Calculated properties

Compound; Symmetry; System; Functional; Remark; Result; observed
LaBiAl2O6; P-3m1; -; DFT-PBE; -; volume per atom 13.5 Å³/atom; -
In2Sb2Se3Te3; Cm; -; PBE+D3(BJ); -; volume per atom 28.4 Å³/atom; -
B2 LuIr; Pm-3m; -; DFT-PBEsol; -; "elastic tensor component C12 166.2 GPa; elastic tensor component C44 79.40 GPa"; -
hexagonal GaN; -; +2% equibiaxial strain in (0001); PBE+D3; -; "average electronic part of the relative permittivity 6.248; zero-frequency electronic refractive index (directional average) 2.499"; "unstrained GaN (P63mc): electronic permittivity 5.35; unstrained GaN (wurtzite, P63mc): refractive index 2.29 (at 1240 nm)"
Al6PAs2Sb3; P3m1; -; PET-OMat-S (machine-learned potential); -; B0 57 GPa; -
MnFePd3Ni3; Amm2; -; DFT-PBE; -; "a 3.742 angstrom; cell length b 7.562 angstrom; cell length c 7.431 angstrom; density 9.573 g/cm^3; ⟨dNN⟩ 2.587 angstrom; minimum distance from Mn to its nearest neighbors 2.587 angstrom"; -
cubic Laves phase LuAl2; Fd-3m; -; WC; -; calculated band-gap energy 0.00 eV; band gap 0 eV (C15 (Cu2Mg type), a metal, no gap)
HgZnS2; P63mc; -; DFT-PBEsol; -; Debye temperature derived from elastic moduli 226.1 K; -
KCuCl2; P4/mmm; fixed AgCuCl2 cell; PW91; -; calculated band-gap energy 0.29 eV; -
Ti2PbC MAX phase; -; +1.5% equibiaxial strain in (0001); SCAN; -; density of states within about 0.2 eV of the Fermi energy 0.524 states/eV per atom; -
SiSI2; C2/m; -; rVV10; -; density of states within about 0.2 eV of the Fermi energy 0.440 states/eV per atom; -
PbGe; P63mc; -; MACE-MPA-0 (machine-learned potential); without LO-TO splitting; ω_max(Γ) 161 cm^-1; -
HfLu; P-6m2; -; MACE-MPA-0 (machine-learned potential); -; E_form 0.09 eV atom⁻¹; -
MoReTe4; C2/m; -; rev-vdW-DF2; -; "minimum distance from Re to its nearest neighbors 2.661 angstrom; maximum first-shell Re–neighbour separation r_max 3.018 angstrom"; -
MnNiSe2; P-3m1; -; DFT-r2SCAN; doubtful; "density of states within about 0.2 eV of the Fermi energy 0.114 states/eV per atom; spin polarization around the Fermi energy 98.21 %; maximum site-projected spin moment 3.955 μB"; -
AlS; -; ultrathin sheet; DFT (LDA); -; CBM depth below vacuum 3.64 eV; -
InCd3; Pm-3m; on the lattice of NbCd3; PET-OMat-S (machine-learned potential); -; "arithmetic mean of the Voigt and Reuss shear moduli 10.95 GPa; Young's modulus (Voigt–Reuss–Hill average) 31.64 GPa; elastic tensor component C11 124.1 GPa; elastic tensor component C12 80.56 GPa; elastic tensor component C44 6.65 GPa; ν (Hill average) 0.445"; -
HfSn3O8; Pmmm; +2.25% shear strain between [100] and [001]; DFT (LDA); -; calculated band-gap energy 1.22 eV; -
MgH2; Pnma; -; WC; -; energy relative to the rutile phase 35.25 meV/atom; -
Ta3W2Ru5; P2/m; -1% biaxial strain in the (001) plane; DFT-PBE; doubtful; strain energy per atom 3.916 meV/atom; -
trigonal Se; P3221; under an applied pressure of 4 GPa; PBE+D3; -; calculated band-gap energy 0.19 eV; Se (P3121) at ambient pressure: band gap 1.86 eV
GdOsGa3; Pm-3m; -; PBE+U; -; net magnetic moment μ 0.47 μ_B/atom; -
TiSiO4; Cmmm; -; DFT (LDA); -; B0 276 GPa; -
KLaSn2O6; P4/mmm; uniaxial strain ε = +2% along [001]; DFT-PBEsol; -; calculated band-gap energy 1.27 eV; -
RuCo2NiSi8; R3m; -; SCAN; -; calculated band-gap energy 0.00 eV; -
RhPt; R-3m; +3.6% shear strain between [1-100] and [11-20]; DFT-PBEsol; without LO-TO splitting; ω_max(Γ) 232 cm^-1; -
Mo2VN3; Cmc21; -; DFT-PBEsol; -; density of states within about 0.4 eV of the Fermi energy 0.467 states/eV per atom; -
VPbS2; P63/mmc; -1% equibiaxial strain in (11-20); rev-vdW-DF2; doubtful; density of states within about 0.2 eV of the Fermi energy 0.368 states/eV per atom; -
VSn2S3Se3; P3m1; uniaxial strain ε = -3.6% along [1-100]; DFT (LDA); -; "density of states within about 0.2 eV of the Fermi energy 0.256 states/eV per atom; spin polarization around the Fermi energy 48.86 %; maximum site-projected spin moment 1.024 μB"; -
AuPd3; Pm-3m; fixed AuCu3 cell; PW91; -; calculated band-gap energy 0.00 eV; -
PbGeI4; C2/m; -; GLLB-SC; -; calculated minimum vertical band gap 2.575 eV; -
ZrSnCl8; P2; -; DFT (LDA); doubtful; hole effective mass mh* harmonically averaged over directions 1.428 m_0; -